| formula | symmetry | functional | result |
|---|---|---|---|
| CoRuZr₂ | P4/mmm, no. 123 | r2SCAN meta-GGA | interband ε2 (3 eV) 21; interband ε2 (5 eV) 13 |
| B₃CoNb | Cmcm, no. 63 | r2SCAN meta-GGA | interband ε2 (3 eV) 17; interband ε2 (5 eV) 11 |
| Ge₃I₅La₆ | C2/m, no. 12 | r²SCAN+rVV10 | interband ε2 (0.5 eV) 1.1; interband ε2 (0.75 eV) 1.8; interband ε2 (1 eV) 4.5; interband ε2 (1.25 eV) 7.2; interband ε2 (1.5 eV) 5.8; interband ε2 (2 eV) 5.2 |
| La₂MgSn₉ | P4/mmm, no. 123 | r2SCAN meta-GGA | interband ε2 (0.5 eV) 171; interband ε2 (0.75 eV) 112; interband ε2 (1 eV) 73; interband ε2 (1.25 eV) 49; interband ε2 (1.5 eV) 34; interband ε2 (2 eV) 21 |